DFT results

At the rVV10 level, AlBr2I (space group No. 2) (external pressure of 2 GPa) shows a V/N of 30.9 Å^3/atom. At the r2SCAN+D3(BJ) level, GaInO7Zn4 (space group No. 194) ((0001) biaxial strain, ε = -1.2%) shows a calculated minimum direct energy gap of 1.534 eV.